Computed values

[r2SCAN] FrFeSn2O6 (P-1): calculated bandgap = 1.6 eV
[r²SCAN+U+rVV10] CrMoCl6 (R-3, no. 148): enthalpy of formation = -1.3 eV/atom
[PBEsol+DMFT at 600 K] K6TcAs3O (P63mc, no. 186), double counting: following, kelvin: 600: relative spectral weight of the magnetic ions at the poorer edge of that gap = 0.0 %
[r2SCAN] Fe2Ga2TiN5 (P1, no. 1): enthalpy of formation = -0.6 eV/atom
[r2SCAN] CrBe2 (Fd-3m): volume = 10 Å³ per atom
[PBE] YFe2Ge2 (I4/mmm, no. 139): magnetic moment per atom = 0.0 μB per atom
[PBE] La3Sn2I (C2/m): density ρ = 6.02 g cm⁻³, signed distance to the hull of all other phases (positive above) = 47 meV per atom, energy of cohesion = 4.31 eV/atom, density of states at the Fermi level = 0.29 per eV per atom
[r2SCAN] KPmF4 (P4/mmm, no. 123): density ρ = 4.47 g cm⁻³, signed distance to the hull of all other phases (positive above) = 32 meV per atom
[r²SCAN+U] LiScVO4 (Imma): density ρ = 3.59 g cm⁻³, signed distance to the hull of all other phases (positive above) = 68 meV per atom
[r2SCAN] CaC2-type lutetium dicarbide: density ρ = 8.67 g cm⁻³, signed distance to the hull of all other phases (positive above) = 102 meV per atom, energy of cohesion = 6.83 eV/atom, density of states at the Fermi level = 0.22 per eV per atom [experimental value: density 8.728 g/cm³ (X-ray)]
[r2SCAN] MgPH2Br (I212121, no. 24): enthalpy of formation = -0.7 eV/atom
[r2SCAN] AgCeNSe (P4/nmm): density ρ = 7.47 g cm⁻³, signed distance to the hull of all other phases (positive above) = 35 meV per atom, energy of cohesion = 4.79 eV/atom
[r²SCAN+rVV10] LiCu3Se3 (Pmmn, no. 59): density ρ = 5.39 g cm⁻³, energy of cohesion = 3.56 eV/atom, density of states at the Fermi level = 0.534 per eV per atom
[r²SCAN+rVV10] SiC2F5 (P-1): magnetic moment per atom = 0.0 μB per atom
[DD-r²SCANH with spin-orbit coupling] KSb2F11 (P-1, no. 2): DD-r2SCANH minimum direct gap minus fundamental gap = 0.08 eV
[r2SCAN] titanium tetrafluoride (I4/mmm, no. 139): magnetic moment per atom = 0.0 μB per atom
[r²SCAN+D4] HfS2 (P63/mmc): exfoliation energy per unit area = 12.8 meV/Å^2
[r²SCAN+rVV10] Co2(OH)F3 (P-3m1, no. 164): enthalpy of formation = -1.9 eV/atom
[r²SCAN, of the electrons alone] monoclinic indium tantalate: refractive index (RI) = 2.121, optical birefringence = 0.080
[r²SCAN+rVV10] Ba2BiI (R-3m, no. 166): calculated bandgap = 1.1 eV
[HSE06] PbSnF6 (R-3): calculated minimum vertical gap between the valence and conduction bands = 7.08 eV
[PBE] rubidium selenide (P42/mnm, no. 136): magnetic moment per atom = 0.0 μB per atom
[PBE] Cr2O2(BO3) (C2/c, no. 15): enthalpy of formation = -2.1 eV/atom
[r2SCAN] CaRh2P2 (I4/mmm, no. 139): magnetic moment per atom = 0.0 μB per atom
[HSE06] thallium(I) orthovanadate (R3m, no. 160): calculated minimum vertical gap between the valence and conduction bands = 3.84 eV
[r²SCAN+U] NiCoMnO4 (Imma): density ρ = 5.50 g cm⁻³, signed distance to the hull of all other phases (positive above) = -11 meV per atom
[r²SCAN+rVV10] CuRhP2S6 (P-31c, no. 163): enthalpy of formation = -0.4 eV/atom
[PBE] RbCaF3 (Pm-3m): bulk modulus K = 47 GPa [experimental value: bulk modulus 50.33 GPa (perovskite, 298 K, adiabatic, ultrasonic pulse)]
[an independent-particle absorption spectrum (r²SCAN, shifted to G0W0's gap)] Na2CaH4 (Cmmm, no. 65), gap: G0W0, wavelength: 589, thickness: 500: Abbe number Vd = 28.3
[r2SCAN] NiAs2O6 (P-31m, no. 162): density ρ = 5.79 g cm⁻³, signed distance to the hull of all other phases (positive above) = -59 meV per atom, energy of cohesion = 4.36 eV/atom
[r²SCAN+rVV10] cubic perovskite cesium magnesium chloride: volume = 26 Å³ per atom
[r2SCAN] Rb3PdH5 (P4/mbm, no. 127): calculated bandgap = 3.1 eV